Calculated properties

Q: What does PBEsol give for orthorhombic Sr<sub>2</sub>NiP (space group Amm2) (on the lattice of Ca2NiP)?
A: The electron-phonon interaction constant lambda is 0.383 and the electron mean free path λ (300 K) is 3.597 nm.

Q: What does LDA give for tetragonal ordered GaP<sub>0.8</sub>As<sub>0.2</sub> (space group I-4m2)?
A: The mean atomic volume is 20.2 Å³ per atom.

Q: What does PET-MAD-S 1.6 (machine-learned potential) give for tetragonal CsRbMg<sub>2</sub>As<sub>2</sub> (space group P4mm)?
A: The bulk modulus B is 22 GPa.

Task: estimate the PBEsol+DMFT result for orthorhombic NbZrTa<sub>2</sub>N<sub>4</sub> (space group Pmm2).
Answer: largest lasting magnetic moment of any d shell in the paramagnetic regime 0.054 Bohr magnetons, largest instantaneous d-shell magnetic moment 1.576 Bohr magnetons and effective mass enhancement 1.018